Computed values

* AgCu2PS4 in I-42m, (001) surface, ending in half a plane of Cu over 2 S: r2SCAN isotropic part of the surface stress tensor (positive for tension) 0.0 N/m